When ordered Ga0.25Al0.75As0.25Sb0.75 [P3m1] is calculated with r2SCAN, the mean atomic volume is 28 Å3/atom.